First-principles data

Crystal, Space group, Case, Functional, Remark, Result
the reaction Ru(CH3)Cp(CO)2(g) + 1/3 CH3OH(g) + 37/6 O2(g) → Ru(s) + 19/3 CO2(g) + 2 CO(g) + 14/3 H2(g), -, -, CCSD(T) with measured sublimation enthalpies, -, enthalpy change of the reaction at 298 K -25.44 eV
self-trapped holes (a peroxide at charge +2) in amorphous In-Ga-Zn oxide (In:Ga:Zn = 2:1:2), -, "on atoms within a few Å of an O site at the top of the valence band, originally bonded to Zn at 1.97 Å, Zn at 2.01 Å, In at 2.12 Å, In at 2.15 Å, Fermi level at the conduction band minimum, against the perfect film", HSE06 (relaxed in HSE06), "a learned potential made the glass; not checked against measurements, and a related check on crystals missed; one site in one model", formation energy at charge +2 3.68 eV
gaseous Mo(SiMe3)F5, -, name: pentafluoro(trimethylsilyl)molybdenum, PBE0-D3(BJ)//ωB97X-D3(BJ), not checked against measurements; lacks the spin-orbit correction; the neutral has a lower form, adiabatic electron affinity (anion is a weakly bound complex of fragments) 3.52 eV
Cd2LaPd, "Cmcm, #63", "r2SCAN cell and atomic positions, with b > c > a", r²SCAN + SOC + Boltzmann transport with a constant mean free path, the same calculation in r2SCAN missed its lab check; a component's sign depends on the scattering that is assumed; so anisotropic that a polycrystal's value can lie far from the mean, "ordinary RH at 295 K (H ∥ a, low-field limit, negative if electron-like) 1.16 ×10⁻¹⁰ m³/C; 295 K ordinary Hall coeff. (low field, B along b, − for electrons, + for holes) 4.22 ×10⁻¹⁰ m³/C; weak-field ordinary Hall constant at 295 K for a c-axis field (positive if hole-like) 4.23 ×10⁻¹⁰ m³/C; direction-averaged ordinary low-field Hall coefficient RH at 295 K (negative for electrons) 3.21 ×10⁻¹⁰ m³/C"